Computed values

orthorhombic Ta$_3$S$_2$ (010) on a hexagonal AlN (11$\bar{2}$0) substrate by r2SCAN+rVV10 (remark: this method failed a lab check: work of separation) => ideal work of separation 0.36 J/m²
cubic PbSe (111)/trigonal La$_2$O$_3$ (0001) stack by r2SCAN+rVV10 with HSE06 band edges => E$_v$(PbSe) - E$_v$(La$_2$O$_3$) 2.56 eV
orthorhombic Ti$_9$Se$_2$ (010) on a layered LiNbO$_2$ (0001) substrate by r2SCAN+rVV10 => shortest nearest-neighbor distance across the interface 2.62 Å, interface dipole (ID) 2.49 eV
monolayer MoSe2 on Co(0001) by r2SCAN+rVV10 => unrelaxed interfacial cleavage energy 1.182 J/m², interface distance d 2.375 Å, contact work function 5.002 eV, E$_{vac}$(with sheet) − E$_{vac}$(without sheet) -0.545 eV